Calculated properties

transition-state theory on rev-vdW-DF2//r2SCAN+rVV10 gives the reaction GaCl3 → GaCl2* + Cl* at a full inhibitor layer of butanethiol (bound by BuSH → C4H9S* + ½ H2; 5.9 per nm²), less one molecule per cell, on clean (110) facet of Mo (1.54 nm² cell, gas at 10 Pa) (remark: not checked against measurements; from a constrained structure, not a true saddle; the inhibitors move aside, over an unknown barrier; the top may be a constrained point on the way into the layer; with estimated vibrations) a base-10 logarithm of the reactive sticking coefficient, 250 °C of 0.0. transition-state theory with Eckart tunneling on ωB97M-V//ωB97X-D3(BJ) predicts that the gas-phase silylation TiI4 + Si2Cl6 → Ti(SiCl3)I3 + SiCl3I (remark: not checked against measurements) has a log₁₀ reaction probability per collision (100 °C, high-pressure limit) of -37.6, a log₁₀ reaction probability per collision (200 °C, high-pressure limit) of -30.9, a log₁₀ reaction probability per collision (300 °C, high-pressure limit) of -26.6 and a log₁₀ reaction probability per collision (400 °C, high-pressure limit) of -23.5. transition-state theory on r2SCAN+rVV10 gives the reaction O-H* + Hf(OtBu)4 → O-Hf(OtBu)3* + tBuOH (Hf(OtBu)4 = tetrakis(tert-butoxo)hafnium) on amorphous WO₃ surface bearing 4.1 OH groups per square nanometer, a model of the native oxide on W metal (1.46 nm² cell, gas at 10 Pa) (remark: this method missed its lab check on sticking probabilities; an upper limit; no saddle was found; one patch of a glass that a learned potential made) a base-10 logarithm of the reactive sticking coefficient, 250 °C of 0.0. transition-state theory on r2SCAN+rVV10 predicts that the reaction [C5H7O2]* + Mo(PhEt)2 → [C5H7O2]Mo(PhEt)* + PhEt (Mo(PhEt)2 = bis(ethylbenzene)molybdenum) at a full inhibitor layer of acetylacetone (enol) (bound by Hacac + NH2* → C5H7O2* + NH3; 3.4 per nm²), less one molecule per cell, on a-Si₃N₄ with 4.3 NH₂/nm² and 4.3 NH/nm² (1.16 nm² cell, gas at 10 Pa) (remark: not checked against measurements; from a constrained structure, not a true saddle; its edge-sharing tetrahedra may be unusually reactive; one patch of a glass that a learned potential made; the slab has a lower form; the top may be a constrained point on the way into the layer; with estimated vibrations) has a base-10 logarithm of the reactive sticking coefficient, 250 °C of -12.3. transition-state theory with Eckart tunneling on ωB97M-V//ωB97X-D3(BJ) predicts that the ligand-exchange pathway from MoO₂F₂ + AlH₃ to MoH(O)₂F + AlH₂F in the gas phase (remark: not checked against measurements; in ωB97M-V at 300 °C it's limited by collisions, so only an upper bound; overstated, as the saddle lies below the reactants; the pair may be trapped as a complex; a second search found a slower path, over a saddle) has a log₁₀ reaction probability per collision (100 °C, high-pressure limit) of 0.0, a log₁₀ reaction probability per collision (200 °C, high-pressure limit) of 0.0, a log₁₀ reaction probability per collision (300 °C, high-pressure limit) of 0.0 and a log₁₀ reaction probability per collision (400 °C, high-pressure limit) of 0.0. transition-state theory on r2SCAN+rVV10 gives the reaction [C2H3O2]* + Mo(C6H6)2 → [C2H3O2]Mo(C6H6)* + C6H6 at a full inhibitor layer of acetic acid (bound by AcOH → C2H3O2* + ½ H2; 5.6 per nm²) on clean (100) surface of TiN (1.78 nm² cell, gas at 10 Pa) (remark: not checked against measurements; a structure isn't fully relaxed; from a constrained structure, not a true saddle; with estimated vibrations) a base-10 logarithm of the reactive sticking coefficient, 250 °C of -34.1. transition-state theory on r2SCAN+rVV10 gives the reaction O-H* + Hf(NEtMe)4 → O-Hf(NEtMe)3* + HNEtMe (Hf(NEtMe)4 = tetrakis(ethylmethylamido)hafnium) on Cu2O(100) with 5.6 bridging OH per nm² (a model of copper's native oxide) (1.43 nm² cell, gas at 10 Pa) (remark: this method missed its lab check on sticking probabilities; an upper limit; no saddle was found) a base-10 logarithm of the reactive sticking coefficient, 250 °C of 0.0. transition-state theory with Eckart tunneling on ωB97M-V//ωB97X-D3(BJ) gives the gas-phase reaction HCl + Si(OH)(OSiH3)3 → H2O + SiCl(OSiH3)3 (second reactant: a molecular model of a lone silanol; surface modeled: silica) (remark: not checked against measurements) a log₁₀ reaction probability per collision (100 °C, high-pressure limit) of -17.3, a log₁₀ reaction probability per collision (200 °C, high-pressure limit) of -14.8, a log₁₀ reaction probability per collision (300 °C, high-pressure limit) of -13.1 and a log₁₀ reaction probability per collision (400 °C, high-pressure limit) of -11.9. transition-state theory with Eckart tunneling on ωB97M-V//ωB97X-D3(BJ) gives the protolytic elimination of HF from MoO₂F₂ + N₂H₄ to form MoO₂(NH₂NH)F in the gas phase (remark: this method missed its lab check on rates) a log₁₀ reaction probability per collision (100 °C, high-pressure limit) of -7.0, a log₁₀ reaction probability per collision (200 °C, high-pressure limit) of -6.7, a log₁₀ reaction probability per collision (300 °C, high-pressure limit) of -6.4 and a log₁₀ reaction probability per collision (400 °C, high-pressure limit) of -6.2. transition-state theory with Eckart tunneling on ωB97M-V//ωB97X-D3(BJ) predicts that the gas-phase oxidative addition RhH(CO)3 + H2O → RhH2(OH)(CO)3 (remark: this method missed its lab check on rates; may be far slower at low pressure) has a log₁₀ reaction probability per collision (100 °C, high-pressure limit) of -25.9, a log₁₀ reaction probability per collision (200 °C, high-pressure limit) of -21.4, a log₁₀ reaction probability per collision (300 °C, high-pressure limit) of -18.3 and a log₁₀ reaction probability per collision (400 °C, high-pressure limit) of -16.2. transition-state theory with Eckart tunneling on ωB97M-V//ωB97X-D3(BJ) predicts that the vapor-phase conversion of Pt(CH₂CHCH₂)₂ into PtH₂(CH₂CHCH₂)₂ via H₂ oxidative addition (remark: this method missed its lab check on rates; may be far slower at low pressure) has a log₁₀ reaction probability per collision (100 °C, high-pressure limit) of -13.8, a log₁₀ reaction probability per collision (200 °C, high-pressure limit) of -11.5, a log₁₀ reaction probability per collision (300 °C, high-pressure limit) of -10.1 and a log₁₀ reaction probability per collision (400 °C, high-pressure limit) of -9.1. transition-state theory on rev-vdW-DF2//r2SCAN+rVV10 predicts that the reaction AlMe3 → AlMe2* + Me* (AlMe3 = trimethylaluminium) on clean (110) facet of W (1.13 nm² cell, gas at 10 Pa) (remark: this method missed its lab check on sticking probabilities; an upper limit; no saddle was found) has a base-10 logarithm of the reactive sticking coefficient, 250 °C of 0.0. transition-state theory with Eckart tunneling on ωB97M-V//ωB97X-D3(BJ) predicts that the ligand-exchange pathway from WOF₄ + Al(CH₃)₃ to WO(CH₃)F₃ + Al(CH₃)₂F in the gas phase (remark: not checked against measurements; overstated, as the saddle lies below the reactants) has a log₁₀ reaction probability per collision (100 °C, high-pressure limit) of -0.4, a log₁₀ reaction probability per collision (200 °C, high-pressure limit) of -1.4, a log₁₀ reaction probability per collision (300 °C, high-pressure limit) of -2.1 and a log₁₀ reaction probability per collision (400 °C, high-pressure limit) of -2.6. transition-state theory with Eckart tunneling on ωB97M-V//ωB97X-D3(BJ) predicts that the gas-phase abstraction SiH2I2 + H → SiHI2 + H2 has a log₁₀ reaction probability per collision (100 °C, high-pressure limit) of -3.2, a log₁₀ reaction probability per collision (200 °C, high-pressure limit) of -2.8, a log₁₀ reaction probability per collision (300 °C, high-pressure limit) of -2.6 and a log₁₀ reaction probability per collision (400 °C, high-pressure limit) of -2.4. transition-state theory on ωB97M-V//r2SCAN+rVV10 predicts that the reaction O-H* + HfCl4 → O-HfCl3* + HCl at a full inhibitor layer of bis(dimethylamino)dimethylsilane (bound by SiMe2(NMe2)2 + H* → SiC4H12N* + C2H7N; 3.1 per nm²), less one molecule per cell, on amorphous Ta₂O₅ with 4.7 OH/nm² (1.27 nm² cell, gas at 10 Pa) (remark: not checked against measurements; one patch of a glass that a learned potential made; other bonds change too; the slab has a lower form; with estimated vibrations) has a base-10 logarithm of the reactive sticking coefficient, 250 °C of -1.5. transition-state theory with Eckart tunneling on ωB97M-V//ωB97X-D3(BJ) predicts that the silyl-transfer reaction SiH₃N(CH₃)₂ + SiH₂Cl₂ → CH₃N(CH₃)SiH₂SiHCl₂ + H₂ in the gas phase (remark: not checked against measurements) has a log₁₀ reaction probability per collision (100 °C, high-pressure limit) of -36.9, a log₁₀ reaction probability per collision (200 °C, high-pressure limit) of -30.5, a log₁₀ reaction probability per collision (300 °C, high-pressure limit) of -26.2 and a log₁₀ reaction probability per collision (400 °C, high-pressure limit) of -23.2. transition-state theory with Eckart tunneling on ωB97M-V//ωB97X-D3(BJ) predicts that the protolytic elimination of HI from SiH₂I₂ + HCl to form SiH₂ClI in the gas phase (remark: this method missed its lab check on rates) has a log₁₀ reaction probability per collision (100 °C, high-pressure limit) of -23.7, a log₁₀ reaction probability per collision (200 °C, high-pressure limit) of -19.4, a log₁₀ reaction probability per collision (300 °C, high-pressure limit) of -16.6 and a log₁₀ reaction probability per collision (400 °C, high-pressure limit) of -14.6. transition-state theory with Eckart tunneling on ωB97M-V//ωB97X-D3(BJ) gives the gas-phase reaction C6H5NH2 + SiF(OSiH3)3 → HF + Si(OSiH3)3(NHC6H5) (second reactant: a molecular model of a fluoride; surface modeled: silica) (remark: not checked against measurements) a log₁₀ reaction probability per collision (100 °C, high-pressure limit) of -20.6, a log₁₀ reaction probability per collision (200 °C, high-pressure limit) of -18.0, a log₁₀ reaction probability per collision (300 °C, high-pressure limit) of -16.2 and a log₁₀ reaction probability per collision (400 °C, high-pressure limit) of -14.9. transition-state theory with Eckart tunneling on ωB97M-V//ωB97X-D3(BJ) gives the protolytic elimination of C₂H₆ from Zn(C₂H₅)₂ + HI to form Zn(C₂H₅)I in the gas phase (remark: this method missed its lab check on rates) a log₁₀ reaction probability per collision (100 °C, high-pressure limit) of -7.2, a log₁₀ reaction probability per collision (200 °C, high-pressure limit) of -6.5, a log₁₀ reaction probability per collision (300 °C, high-pressure limit) of -6.1 and a log₁₀ reaction probability per collision (400 °C, high-pressure limit) of -5.7. transition-state theory on r2SCAN+rVV10 predicts that the reaction HfCp(NMe2)3 → C11H22HfN3* + H* (by C-H scission; HfCp(NMe2)3 = (cyclopentadienyl)tris(dimethylamido)hafnium) at a full inhibitor layer of CF3COOH (bound by CF3COOH → C2O2F3* + ½ H2; 6.3 per nm²), less one molecule per cell, on clean (0001) facet of Ru (1.57 nm² cell, gas at 10 Pa) (remark: not checked against measurements; with estimated vibrations) has a base-10 logarithm of the reactive sticking coefficient, 250 °C of -14.1. transition-state theory with Eckart tunneling on ωB97M-V//ωB97X-D3(BJ) gives the gas-phase addition RuO4 + CH3OH → RuO2(OHCH2O)(OH) (remark: not checked against measurements; spin-contaminated; may be far slower at low pressure) a log₁₀ reaction probability per collision (100 °C, high-pressure limit) of -13.3, a log₁₀ reaction probability per collision (200 °C, high-pressure limit) of -11.3, a log₁₀ reaction probability per collision (300 °C, high-pressure limit) of -9.9 and a log₁₀ reaction probability per collision (400 °C, high-pressure limit) of -8.9. transition-state theory on optB88-vdW//r2SCAN+rVV10 gives the reaction [C4H9S]* + Ti(NMe2)4 → NMe2* + [C4H9S]Ti(NMe2)3 (Ti(NMe2)4 = tetrakis(dimethylamido)titanium) at a full inhibitor layer of butanethiol (bound by BuSH + OH* → C4H9S* + H2O; 2.7 per nm²) on amorphous TiO₂ with 4.1 OH/nm² (1.46 nm² cell, gas at 10 Pa) (remark: not checked against measurements; no saddle was found; one patch of a glass that a learned potential made; the products lie above the transition state; with estimated vibrations) a base-10 logarithm of the reactive sticking coefficient, 250 °C of -4.0. transition-state theory with Eckart tunneling on ωB97M-V//ωB97X-D3(BJ) predicts that the gas-phase reaction Al(CH3)3 + Si(NH2)(OSiH3)3 → Al(NHSi(OSiH3)3)(CH3)2 + CH4 (second reactant: a molecular model of an amino group on oxide; surface modeled: silicon oxynitride) (remark: not checked against measurements) has a log₁₀ reaction probability per collision (100 °C, high-pressure limit) of -8.3, a log₁₀ reaction probability per collision (200 °C, high-pressure limit) of -8.1, a log₁₀ reaction probability per collision (300 °C, high-pressure limit) of -7.9 and a log₁₀ reaction probability per collision (400 °C, high-pressure limit) of -7.8. transition-state theory with Eckart tunneling on ωB97M-V//ωB97X-D3(BJ) predicts that the abstraction reaction SiF₄ + CH₃ → SiF₃ + CH₃F in the gas phase has a log₁₀ reaction probability per collision (100 °C, high-pressure limit) of -40.9, a log₁₀ reaction probability per collision (200 °C, high-pressure limit) of -32.9, a log₁₀ reaction probability per collision (300 °C, high-pressure limit) of -27.7 and a log₁₀ reaction probability per collision (400 °C, high-pressure limit) of -24.0.